Q: What does r²SCAN give for an O atom (bonded to 4 Zn; 3.20 Å from the defect) at an O vacancy (charge 0; the missing O was bonded to 2 Ga and 1 Zn; nearest metals Ga at 1.6 Å, Zn at 1.7 Å, Ga at 2.8 Å, Zn at 3.0 Å and Ga at 3.2 Å) in amorphous Ga-Zn oxide (Ga:Zn = 1:1) (remark: not checked against measurements; a learned potential made the glass; with the core hole its sign may differ)?
A: The O 1s binding energy shift without final-state effects, relative to the O average in the defect-free film is -0.64 eV and the initial-state contribution to the O 1s binding energy shift, referenced to the same atom with no defect present is -0.06 eV.

Q: What does r²SCAN give for an O atom (bonded to 3 In and 1 Zn; 3.23 Å from the defect) at an O vacancy (charge +2; the missing O was bonded to 2 In and 1 Ga; nearest metals Ga at 2.1 Å, In at 2.3 Å, In at 3.2 Å, In at 3.2 Å and Zn at 4.0 Å) in underdense amorphous InGaZnO₄ of density 4.75 g/cm³ (remark: not checked against measurements; a learned potential made the glass; includes a lasting rearrangement of the glass; without the cell's charged background, about 0.2 eV higher per unit of positive charge; with the core hole its sign may differ)?
A: The O 1s binding energy shift without final-state effects, relative to the O average in the defect-free film is -0.33 eV and the initial-state contribution to the O 1s binding energy shift, referenced to the same atom with no defect present is 0.04 eV.

Q: What does r²SCAN give for an O atom (bonded to 2 Ga and 1 Zn; 2.58 Å from the defect) at interstitial H (charge -1; as a hydroxyl; nearest metals Ga at 2.5 Å, Zn at 2.5 Å, Ga at 2.5 Å, Ga at 2.5 Å and Ga at 2.7 Å) in In-Ga-Zn oxide (amorphous, 1:4:1 metal atomic ratio) (remark: not checked against measurements; a learned potential made the glass; metals trap two of the electrons, and in HSE06 such forms are almost never as stable as charge +1; includes a lasting rearrangement of the glass; without the cell's charged background, about 0.2 eV higher per unit of positive charge; with the core hole its sign may differ)?
A: The O 1s binding energy shift without final-state effects, relative to the O average in the defect-free film is 0.04 eV and the initial-state contribution to the O 1s binding energy shift, referenced to the same atom with no defect present is 0.42 eV.

Q: What does r²SCAN give for an O atom (bonded to 3 In; 2.64 Å from the defect) at an O vacancy (charge +2; the missing O was bonded to 2 In and 1 Ga; nearest metals Ga at 2.0 Å, In at 2.0 Å, In at 2.5 Å, In at 3.4 Å and In at 3.4 Å) in amorphous ternary oxide containing indium and gallium in a mole ratio of 2 to 1 (remark: not checked against measurements; a learned potential made the glass; without the cell's charged background, about 0.2 eV higher per unit of positive charge; with the core hole its sign may differ)?
A: The O 1s binding energy shift without final-state effects, relative to the O average in the defect-free film is -0.59 eV and the initial-state contribution to the O 1s binding energy shift, referenced to the same atom with no defect present is 0.03 eV.

Task: estimate the r²SCAN result for an O atom (neighbours Ga at 1.90 Å (which has 5 O), Ga at 1.91 Å (4 O), Ga at 1.92 Å (3 O); 2.62 Å from the defect) at an O vacancy holding one H (charge +1; as H on metal; the missing O was bonded to 1 In and 2 Ga; nearest metals Ga at 1.8 Å, In at 2.3 Å, Ga at 3.0 Å, Ga at 3.6 Å and Ga at 3.7 Å) in amorphous In-Ga oxide (In:Ga = 1:5) (remark: not checked against measurements; a learned potential made the glass; includes a lasting rearrangement of the glass; without the cell's charged background, about 0.2 eV higher per unit of positive charge; with the core hole its sign may differ).
Answer: O 1s binding energy shift without final-state effects, relative to the O average in the defect-free film 0.25 eV and initial-state contribution to the O 1s binding energy shift, referenced to the same atom with no defect present 1.28 eV

Q: What does r²SCAN give for an O atom (bonded to 3 In; 3.99 Å from the defect) at an O vacancy holding one H (charge -1; as H on metal; the missing O was bonded to 3 In; nearest metals In at 1.8 Å, In at 2.1 Å, In at 2.7 Å, In at 3.5 Å and In at 3.6 Å) in amorphous ternary oxide containing indium and zinc in a mole ratio of 2 to 1 (remark: not checked against measurements; a learned potential made the glass; it may ionize in a larger cell; metals trap two of the electrons, and in HSE06 such forms are almost never as stable as charge +1; without the cell's charged background, about 0.2 eV higher per unit of positive charge; with the core hole its sign may differ)?
A: The O 1s binding energy shift without final-state effects, relative to the O average in the defect-free film is -0.21 eV and the initial-state contribution to the O 1s binding energy shift, referenced to the same atom with no defect present is -0.04 eV.

Task: estimate the r²SCAN result for an O atom (bonded to 2 In, 1 Ga and 1 Zn; to 1 In, 1 Ga and 1 Zn without the defect; 2.92 Å from the defect) at an O vacancy holding two H (charge 0; as two H on metals; the missing O was bonded to 1 In, 1 Ga and 1 Zn; nearest metals Ga at 1.8 Å, Zn at 1.9 Å, In at 2.2 Å, Ga at 3.2 Å and Ga at 3.5 Å) in In-Ga-Zn oxide (amorphous, 3:2:1 metal atomic ratio) (remark: not checked against measurements; a learned potential made the glass; with the core hole its sign may differ).
Answer: O 1s binding energy shift without final-state effects, relative to the O average in the defect-free film 0.55 eV and initial-state contribution to the O 1s binding energy shift, referenced to the same atom with no defect present 0.15 eV

Q: What does r²SCAN give for an O atom (bonded to 4 Zn; 2.80 Å from the defect) at an O vacancy holding one H (charge -1; as H on metal; the missing O was bonded to 1 Ga and 3 Zn; nearest metals Zn at 1.7 Å, Ga at 1.9 Å, Zn at 1.9 Å, Zn at 2.0 Å and Zn at 3.5 Å) in amorphous ternary oxide containing gallium and zinc in a mole ratio of 1 to 2 (remark: not checked against measurements; a learned potential made the glass; it may ionize in a larger cell; metals trap two of the electrons, and in HSE06 such forms are almost never as stable as charge +1; without the cell's charged background, about 0.2 eV higher per unit of positive charge; with the core hole its sign may differ)?
A: The O 1s binding energy shift without final-state effects, relative to the O average in the defect-free film is -0.48 eV and the initial-state contribution to the O 1s binding energy shift, referenced to the same atom with no defect present is 0.11 eV.

Q: What does r²SCAN give for an O atom (neighbours Zn at 1.92 Å (which has 4 O), Zn at 2.00 Å (4 O), Zn at 2.16 Å (4 O), In at 2.16 Å (5 O); 2.33 Å from the defect) at an O vacancy holding one H (charge +1; as H on metal; the missing O was bonded to 3 In and 1 Zn; nearest metals In at 2.0 Å, Zn at 2.3 Å, In at 2.4 Å, In at 2.5 Å and Zn at 2.8 Å) in In-Ga-Zn oxide (amorphous, 2:1:3 metal atomic ratio) (remark: not checked against measurements; a learned potential made the glass; without the cell's charged background, about 0.2 eV higher per unit of positive charge; with the core hole its sign may differ)?
A: The O 1s binding energy shift without final-state effects, relative to the O average in the defect-free film is -0.20 eV and the initial-state contribution to the O 1s binding energy shift, referenced to the same atom with no defect present is 0.55 eV.

Q: What does r²SCAN give for an O atom (bonded to 4 In; 3.55 Å from the defect) at interstitial H (charge +1; as a hydroxyl; nearest metals Zn at 2.4 Å, In at 2.6 Å, In at 2.7 Å, In at 2.8 Å and In at 3.4 Å) in In-Ga-Zn oxide (amorphous, 3:1:1 metal atomic ratio) (remark: not checked against measurements; a learned potential made the glass; without the cell's charged background, about 0.2 eV higher per unit of positive charge; with the core hole its sign may differ)?
A: The O 1s binding energy shift without final-state effects, relative to the O average in the defect-free film is 0.21 eV and the initial-state contribution to the O 1s binding energy shift, referenced to the same atom with no defect present is 0.13 eV.

Task: estimate the r²SCAN result for an O atom (bonded to 3 In and 1 Zn; to 3 In and 2 Zn without the defect; 2.86 Å from the defect) at an O vacancy holding one H (charge -1; as H on metal; the missing O was bonded to 3 In and 2 Zn; nearest metals In at 1.8 Å, Zn at 2.1 Å, In at 2.3 Å, In at 2.8 Å and Zn at 2.9 Å) in amorphous ternary oxide containing indium and zinc in a mole ratio of 1 to 2 (remark: not checked against measurements; a learned potential made the glass; it may ionize in a larger cell; metals trap two of the electrons, and in HSE06 such forms are almost never as stable as charge +1; without the cell's charged background, about 0.2 eV higher per unit of positive charge; with the core hole its sign may differ).
Answer: O 1s binding energy shift without final-state effects, relative to the O average in the defect-free film 0.08 eV and initial-state contribution to the O 1s binding energy shift, referenced to the same atom with no defect present 0.13 eV

Task: estimate the r²SCAN result for an O atom (bonded to 1 In and 2 Ga; 3.92 Å from the defect) at interstitial H (charge +1; as a hydroxyl; nearest metals Ga at 2.4 Å, In at 2.8 Å, Ga at 2.8 Å, In at 3.0 Å and Ga at 3.1 Å) in amorphous ternary oxide containing indium and gallium in a mole ratio of 1 to 2 (remark: not checked against measurements; a learned potential made the glass; without the cell's charged background, about 0.2 eV higher per unit of positive charge; with the core hole its sign may differ).
Answer: O 1s binding energy shift without final-state effects, relative to the O average in the defect-free film 0.11 eV and initial-state contribution to the O 1s binding energy shift, referenced to the same atom with no defect present 0.00 eV